Computed values

compound & symmetry & system & functional & atomic volume [A^3/atom] \\
\hline
TiSiC$_2$ & P3m1 & -1% axial strain in the [0001] direction & GGA-PBEsol & 11 \\
Ga$_2$PSb & R3m & -1% isotropic strain within the (0001) plane & PET-MAD-S 1.6 (machine-learned potential) & 24 \\
SnGeO4 & Pmn21 & +4.5% uniaxial strain along [100] & MACE-MPA-0+D3(BJ) (machine-learned potential) & 11 \\
MgZn4O5 & I-4m2 & at 5 GPa & rigid-ion Morse (force field) & 11 \\